Computed values

- Sc4FeTe in C2/c: r²SCAN volume 22 Å³/atom
- In2CeNaCl6 in C2/m: r2SCAN+U volume 31 Å³/atom
- Tl2SbOF5 in I4mm: r2SCAN+rVV10 formation energy -2.1 eV/atom
- Rb5Hg2F12 in C2/m: HSE06 calculated Eg^dir 0.18 eV
- Pt2Rh4Y2B in I4/mmm: r²SCAN average partial charge on yttrium by Bader partitioning 1.74 e, average partial charge on rhodium by Bader partitioning -0.48 e, average partial charge on platinum by Bader partitioning -0.88 e, average partial charge on boron by Bader partitioning 0.20 e
- FrBiCdCl6 in P312: r2SCAN+rVV10 occupied Cl 3p band centre relative to the VBM -1.50 eV
- Sr2AgSn5 in I4mm: r²SCAN n(Ag 4d) per atom summed over filled states 9.8, occupied Ag 4d band center relative to the Fermi level -5.05 eV, n(Sn 5s) per atom summed over filled states 1.7, occupied Sn 5s band center relative to the Fermi level -6.91 eV, n(Sn 5p) per atom summed over filled states 2.9, occupied Sn 5p band center relative to the Fermi level -2.52 eV
- FeB2O4 in P-1: r2SCAN+U net spin moment 0.0 μB per atom
- Cs3TlMn2Cl9 in P-3m1: HSE06 calculated Eg^dir 0.63 eV
- Al2La8Si in C2/m: r²SCAN imaginary dielectric function ε2 (interband only) at 0.5 eV 83, imaginary dielectric function ε2 (interband only) at 0.75 eV 55, imaginary dielectric function ε2 (interband only) at 1 eV 45, imaginary dielectric function ε2 (interband only) at 1.25 eV 35, imaginary dielectric function ε2 (interband only) at 1.5 eV 33, imaginary dielectric function ε2 (interband only) at 2 eV 24
- double perovskite ReYBa2O6: r²SCAN free-carrier plasma energy without interband screening 1.84 eV, lowest plasmon energy 0.92 eV, transparency window width above the plasmon energy 2.52 eV, solar absorptance at zero transmittance 83 %, fraction of daylight transmitted by a 10-nm-thick film 96 %, interband ε2 averaged over 800–2500 nm 0.13
- Ag6SF5 in C2/m: r²SCAN imaginary dielectric function ε2 (interband only) at 3 eV 1.5, imaginary dielectric function ε2 (interband only) at 5 eV 3.4
- Mo4AlS8 in R3m: r2SCAN shifted to the HSE06 gap n∞ 3.30, electronic contribution to the dielectric constant 10.9, n(589 nm) 3.55, Δn (long-wavelength limit) 0.002, optical birefringence at 589 nm 0.059, E_onset (direct absorption, α = 1/μm) 1.11 eV
- HfZnAl4 in Cmmm: r²SCAN average volume of hafnium atoms by Bader partitioning 16.5 Å³, average volume of zinc atoms by Bader partitioning 16.9 Å³, average volume of aluminum atoms by Bader partitioning 16.3 Å³
- NbFeMn2O6 in R3: HSE06 calculated Eg^dir 2.80 eV
- YBiTe3 in R3m: r2SCAN+rVV10 energy spacing of the two uppermost valence bands 0.20 eV